Simulation summary

InGaZnO4 in P2/m, Si_Ga–O_i, ordered cation distribution, stable (not metastable) configuration for each charge state / HSE06 (remark: not checked against measurements) / lowest principal value of the elastic dipole (positive if it expands the crystal) (charge -1, Fermi level at the valence band top) -3.6 eV / middle principal value of the elastic dipole (positive if it expands the crystal) (charge -1, Fermi level at the valence band top) 5.5 eV / highest principal value of the elastic dipole (positive if it expands the crystal) (charge -1, Fermi level at the valence band top) 10.7 eV
Si-I, H_i defect, ground-state configuration in each charge state / r2SCAN / lowest principal value of the elastic dipole (positive if it expands the crystal) (charge +1, Fermi level at the valence band top) 4.1 eV / middle principal value of the elastic dipole (positive if it expands the crystal) (charge +1, Fermi level at the valence band top) 4.1 eV / highest principal value of the elastic dipole (positive if it expands the crystal) (charge +1, Fermi level at the valence band top) 8.6 eV
4H-SiC in P63mc, P_Si–H_i, ground-state configuration in each charge state / r2SCAN (remark: the pair may not be bound; not checked against measurements) / lowest principal value of the elastic dipole (positive if it expands the crystal) (charge +2, Fermi level at the valence band top) -5.3 eV / middle principal value of the elastic dipole (positive if it expands the crystal) (charge +2, Fermi level at the valence band top) 0.8 eV / highest principal value of the elastic dipole (positive if it expands the crystal) (charge +2, Fermi level at the valence band top) 5.1 eV
w-AlN, Cl_N defect, ground-state configuration in each charge state / HSE06 (remark: not checked against measurements) / lowest principal value of the elastic dipole (positive if it expands the crystal) (charge +1, Fermi level at the valence band top) 13.9 eV / middle principal value of the elastic dipole (positive if it expands the crystal) (charge +1, Fermi level at the valence band top) 15.9 eV / highest principal value of the elastic dipole (positive if it expands the crystal) (charge +1, Fermi level at the valence band top) 24.4 eV